We ran DFT (PBEsol) on hexagonal Li₂AuP [No. 194] (+2.4% biaxial strain in (0001), no Poisson relaxation) and found that its mean distance to the nearest neighbour is 2.530 Å, its shortest distance from Au to its first shell of neighbours is 2.502 Å and its longest distance from Au to its first shell of neighbours is 2.502 Å.
When trigonal elemental selenium (ε = +2% along [11-20], all other strain components zero) is calculated with r2SCAN+D3(BJ), the mean distance to the nearest neighbour is 2.381 Å, the shortest distance from Se to its first shell of neighbours is 2.381 Å and the longest distance from Se to its first shell of neighbours is 2.383 Å.
We ran DFT (PBE) on tetragonal KAg₂AsO₄ [No. 121] (ε = +3% along [110], all other strain components zero) and found that its mean distance to the nearest neighbour is 2.052 Å, its shortest distance from O to its first shell of neighbours is 1.739 Å and its longest distance from O to its first shell of neighbours is 1.746 Å.
We ran DFT (LDA) on tetragonal zirconium orthogermanate (ZrGeO₄) [No. 119] (+4.5% biaxial strain in (110), no Poisson relaxation) and found that its mean distance to the nearest neighbour is 1.978 Å, its shortest distance from Zr to its first shell of neighbours is 2.068 Å and its longest distance from Zr to its first shell of neighbours is 2.203 Å.
We ran DFT (PBEsol) on monoclinic InGa₂Al₃P₆ [No. 8] (ε = +1.6% along [001], all other strain components zero) and found that its mean distance to the nearest neighbour is 2.383 Å, its shortest distance from P to its first shell of neighbours is 2.353 Å and its longest distance from P to its first shell of neighbours is 2.542 Å.
When hexagonal Ag₆CS [No. 187] (constrained to the Na₆CS lattice) is calculated with DFT (PBEsol), the mean distance to the nearest neighbour is 2.518 Å and the mean distance from the Ag site to its first shell of neighbours is 2.913 Å.
When rhombohedral CoZnAsBr [No. 160] (+2.4% biaxial strain in (0001), no Poisson relaxation) is calculated with DFT (PBEsol), the mean distance to the nearest neighbour is 2.339 Å, the shortest distance from Br to its first shell of neighbours is 2.411 Å and the longest distance from Br to its first shell of neighbours is 2.628 Å.
When trigonal ordered GaTe₀.₁₂₅Se₀.₈₇₅ [No. 156] (ε = +1.5% along [11-20], all other strain components zero) is calculated with PBE+D3(BJ), the mean distance to the nearest neighbour is 2.476 Å, the shortest distance from Te to its first shell of neighbours is 2.614 Å and the longest distance from Te to its first shell of neighbours is 2.619 Å.
We ran DFT (PBE) on a free-standing 2D crystal of ordered Zr₀.₇₅Ti₀.₂₅S₂ (constrained to the HfZr₃S₈ lattice) and found that its mean distance to the nearest neighbour is 2.515 Å, its height between the outermost atoms is 2.893 Å and its mean distance from the Ti site to its 6 nearest neighbours is 2.477 Å.
When rhombohedral TlSbPF [No. 160] (ε = +1.5% along [1-100], all other strain components zero) is calculated with rev-vdW-DF2, the mean distance to the nearest neighbour is 2.609 Å, the shortest distance from F to its first shell of neighbours is 2.581 Å and the longest distance from F to its first shell of neighbours is 2.590 Å.
We ran DFT (PBE) on monoclinic GaAl₅PSb₄As [No. 6] (+1.5% biaxial strain in (100), no Poisson relaxation) and found that its mean distance to the nearest neighbour is 2.572 Å, its shortest distance from Al to its first shell of neighbours is 2.460 Å and its longest distance from Al to its first shell of neighbours is 2.745 Å.
When orthorhombic yttrium tritelluride (YTe₃) [No. 63] (shear strain of +1.5% between the [010] and [001] directions) is calculated with PBE+D3(BJ), the mean distance to the nearest neighbour is 3.090 Å, the shortest distance from Te to its first shell of neighbours is 3.023 Å and the longest distance from Te to its first shell of neighbours is 3.281 Å.
We ran DFT (PBEsol) on monoclinic Ag₂In₂GeS₆ [No. 9] (shear strain of +3.38% between the [010] and [001] directions) and found that its mean distance to the nearest neighbour is 2.367 Å, its shortest distance from Ge to its first shell of neighbours is 2.201 Å and its longest distance from Ge to its first shell of neighbours is 2.224 Å.
When Cs2CuAlCl6 [P4/mmm] (on the lattice of Cs2CuAlBr6) is calculated with DFT (PBE), the mean distance to the nearest neighbour is 2.708 Å and the mean distance from the Cl site to its first shell of neighbours is 2.551 Å.
We ran r2SCAN+D3(BJ) on trigonal BiSbTe₃ [No. 156] (ε = +4.5% along [11-20], all other strain components zero) and found that its mean distance to the nearest neighbour is 3.067 Å, its shortest distance from Sb to its first shell of neighbours is 3.006 Å and its longest distance from Sb to its first shell of neighbours is 3.213 Å.
We ran DFT (r2SCAN) on orthorhombic Zr₃SiO₈ [No. 38] (constrained to the Zr₃TiO₈ lattice) and found that its mean distance to the nearest neighbour is 1.942 Å and its mean distance from the Si site to its 4 nearest neighbours is 1.849 Å.
When cubic PbHfO3 [Pm-3m] is calculated with DFT (PBE) (remark: doubtful), the mean distance to the nearest neighbour is 2.248 Å and the mean distance from the Hf site to its 6 nearest neighbours is 2.076 Å.
We ran DFT (PBEsol) on monoclinic ordered W₀.₇₅Mo₀.₂₅ [No. 10] (shear strain of +4.5% between the [001] and [010] directions) and found that its mean distance to the nearest neighbour is 2.677 Å, its shortest distance from Mo to its first shell of neighbours is 2.675 Å and its longest distance from Mo to its first shell of neighbours is 2.783 Å.
When monoclinic Ag₅CuSn₂ [No. 6] (ε = +2% along [010], all other strain components zero) is calculated with DFT (r2SCAN), the mean distance to the nearest neighbour is 2.885 Å, the shortest distance from Cu to its first shell of neighbours is 2.775 Å and the longest distance from Cu to its first shell of neighbours is 3.103 Å.
We ran DFT (PBEsol) on t-hafnium(IV) oxide (-3.6% biaxial strain in (001), no Poisson relaxation) and found that its mean distance to the nearest neighbour is 2.046 Å, its shortest distance from O to its first shell of neighbours is 2.046 Å and its longest distance from O to its first shell of neighbours is 2.571 Å.
We ran DFT (r2SCAN) on monoclinic MgMo₄Al [No. 12] (+2.4% biaxial strain in (001), no Poisson relaxation) and found that its mean distance to the nearest neighbour is 2.708 Å, its shortest distance from Mg to its first shell of neighbours is 2.907 Å and its longest distance from Mg to its first shell of neighbours is 3.335 Å.
We ran DFT (PBEsol) on rhombohedral Tl₃SbTe₃ [No. 160] and found that its mean distance to the nearest neighbour is 3.023 Å and its mean distance from the Te site to its first shell of neighbours is 2.818 Å.
We ran DFT (PBEsol) on Cu6Hg3As4S12 [R3] (+3% uniaxial strain along [0001], other dimensions held) and found that its mean distance to the nearest neighbour is 2.316 Å, its shortest distance from Hg to its first shell of neighbours is 2.538 Å and its longest distance from Hg to its first shell of neighbours is 2.580 Å.
When alpha-quartz germanium(IV) oxide (+3% biaxial strain in (0001), no Poisson relaxation) is calculated with DFT (PBEsol), the mean distance to the nearest neighbour is 1.755 Å, the shortest distance from O to its first shell of neighbours is 1.755 Å and the longest distance from O to its first shell of neighbours is 1.759 Å.